DFT results

Q: What does r2SCAN+rVV10 give for a substrate-free Hf₀.₅Zr₀.₅O₂ film with a thickness of 6 cation layers, cut parallel to the (111) plane of the polar Pca21 crystal (polar axis c, Hf and Zr in alternate planes, with 1 × (OH⁻ added on the positive face and H⁺ added on the negative face), doped with 2 Y for Hf and 1 O vacancy per 45 Å² cell, dopants in the outermost cation layer at the polarization's positive face) (remark: this method missed its lab check; includes a lasting rearrangement of the host; the doped film is only metastable with the dopants in the middle)?
A: The yttrium segregation energy with respect to the slab center (negative values favor segregation) is -1.230 eV per Y.

Q: What does PBEsol on r2SCAN+rVV10 geometries give for an isolated AlN(0001) slab of 7 cation planes built from the P6_3mc wurtzite phase (2×2 cell (33 Å²), OH⁻ on the +P face and H⁺ on the −P face, 3 each, 1 Y-for-Al substitution(s) in the outermost cation layer at the +P surface) (remark: the same calculation in r2SCAN+rVV10 missed its lab check; includes a lasting rearrangement of the host)?
A: The yttrium segregation energy with respect to the slab center (negative values favor segregation) is -3.328 eV per Y.